{"compound": "Ta8NbMo2", "space_group": "C2/m", "method": "DFT (r2SCAN)", "elastic stiffness C46 [GPa]": -7.8}
{"compound": "Gd2SCl4", "space_group": "C2/c", "method": "DFT (r2SCAN)", "elastic stiffness C44 [GPa]": 40.4, "elastic stiffness C55 [GPa]": 28.6, "elastic stiffness C66 [GPa]": 14.6, "elastic stiffness C15 [GPa]": 0.5, "elastic stiffness C25 [GPa]": 0.3, "elastic stiffness C35 [GPa]": -6.0}
{"compound": "Ba2Zn4Ge3Bi", "space_group": "P-4m2", "method": "DFT (r2SCAN)", "elastic stiffness C11 [GPa]": 84.6, "elastic stiffness C12 [GPa]": 47.3, "elastic stiffness C13 [GPa]": 35.7, "elastic stiffness C33 [GPa]": 99.6, "elastic stiffness C44 [GPa]": 34.9, "elastic stiffness C66 [GPa]": 33.8}
{"compound": "TiMgO3", "space_group": "P-1", "method": "DFT (r2SCAN)", "elastic stiffness C44 [GPa]": 20.7, "elastic stiffness C55 [GPa]": 39.4, "elastic stiffness C66 [GPa]": 45.3, "elastic stiffness C14 [GPa]": -14.5, "elastic stiffness C15 [GPa]": -8.4, "elastic stiffness C16 [GPa]": 20.9}